First-principles data

A neutral Al self-interstitial (Al_i) in wurtzite aluminum nitride (space group P63mc) (36-atom simulation cell, +1% equibiaxial strain parallel to (0001)) was studied in DFT (PBEsol), where its largest atomic spin magnetic moment equals 0.033 μ_B. A sheet of MnCrAl2O4Cl4 (space group Fmm2) (1 layer) was studied in vdW-DF-cx, where its largest atomic spin magnetic moment equals 3.719 μ_B. A neutral Ta self-interstitial (Ta_i) in Li5TaO5 (space group C2/m) (calculated in a cell of 33 atoms) was studied in DFT (r2SCAN), where its largest atomic spin magnetic moment equals 0.197 μ_B. Within DFT (PBEsol), a neutral Al-site vacancy (V_Al) (site 4 of 4) in GaAl2N3 (space group P3m1) (calculated in a cell of 48 atoms) is found to have a largest atomic spin magnetic moment of 0.458 μ_B. Within vdW-DF-C09, Mg2VBr6 (space group P-31m) is found to have a largest atomic spin magnetic moment of 2.835 μ_B. LiNbO3-type InFeO3 (space group R3c) was studied in HSEsol (remark: not the ground state), where its largest atomic spin magnetic moment equals 4.229 μ_B. Within r2SCAN+D3(BJ)-ATM, Si replacing Sb (Si_Sb) (site 3 of 4) in a sheet of Sb6SSe4Te4 (16.7% Si doping) is found to have a largest atomic spin magnetic moment of 0.163 μ_B. Within RPBE+U, the KMnS2 (001) surface (space group C2/c) (slab thickness = 4.9 Å) is found to have a largest atomic spin magnetic moment of 4.112 μ_B.